Calculated properties

With DD-RSH-CAM, we obtain for bismuth substituting for boron in Al<sub>7</sub>BN<sub>8</sub> in #8 (chemically ordered alloy) an emission width at 300 K (electron capture at charge +1) of 0.60 eV.
With HSE06, we obtain for the F_O defect in a-In-Ga-Zn-O with a cation ratio of In:Ga:Zn = 10:1:1 (O site originally coordinated by Zn (2.03 Å) and three In (2.13, 2.16, 2.37 Å), E<sub>F</sub> at the CBM, referenced to ½F<sub>2</sub> and ½O<sub>2</sub>) (remark: a learned potential made the glass; not checked against measurements; one site in one model; includes a lasting rearrangement of the glass) a formation energy (charge +1) of -1.48 eV.
With r2SCAN, we obtain for Al on Hf's site next to Ti on Hf's site in HfZrO4 in Pc (an ordered alloy, in its lowest form at each charge) (remark: not checked against measurements) a lowest principal value of the elastic dipole (positive if it expands the crystal) (charge -1, Fermi level at the valence band top) of -12.8 eV, a middle principal value of the elastic dipole (positive if it expands the crystal) (charge -1, Fermi level at the valence band top) of -9.3 eV and a highest principal value of the elastic dipole (positive if it expands the crystal) (charge -1, Fermi level at the valence band top) of 2.4 eV.
Calculations on one H2 molecule in amorphous CaMgSi2O6 with transition-state theory on r2SCAN on r2SCAN+rVV10 geometries (remark: not checked against measurements; a learned potential made the glass; uncertain by an order of magnitude or more; a real film may be far more permeable; in some cells a lower path may be missing, or one of the path's saddles is unconfirmed, so the barrier may be too low) yield a log10 of the permeability in mol/(m s Pa) (dilute gas, 25 °C, median over 5 cells) of -33.4, a log10 of the permeability in mol/(m s Pa) (dilute gas, 200 °C, median over 5 cells) of -26.1, a log10 of the permeability in mol/(m s Pa) (dilute gas, 400 °C, median over 5 cells) of -22.5 and a log10 of the permeability in mol/(m s Pa) (dilute gas, 900 °C, median over 5 cells) of -18.7.